When a surface O atom (bonded to 3 Hf, and to Ta of the adsorbate; 1.3 Å below the adsorbate-free surface's top heavy atom) beside the adsorbed product of the step O-Ta(NtBu)(NEt2)2* + H2O → O-Ta(NtBu)(NEt2)(OH)* + HNEt2 (earlier: Ta(NtBu)(NEt2)3 binds at O-H and loses NEt2 as HNEt2) on hydroxylated monoclinic HfO2(-111), with 2.3 terminal OH and 2.3 bridging OH per nm² (coverage 0.76 per nm²) is calculated with r2SCAN on r2SCAN+rVV10 geometries (remark: the product may have lower forms), the Bader charge on O in the ground state is -1.33 e and the net Bader charge of the core-ionized oxygen atom, core-hole charge included is -0.82 e.

We ran r2SCAN on r2SCAN+rVV10 geometries on an O atom (in CO; bonded to C, and to 2 Ta of the surface) of the adsorbed product of the step W(CO)5* → W(CO)4* + CO* (earlier: W(CO)6 dissociates at its bond to CO) on clean Ta(110) (areal coverage of 0.81 per square nanometer) (remark: the product may have lower forms) and found that its Bader charge on O in the ground state is -1.18 e, its net Bader charge of the core-ionized oxygen atom, core-hole charge included is -0.77 e and its Bader electron gain ΔN of the adsorbate in response to core ionization (overestimates the transferred charge) is 0.83.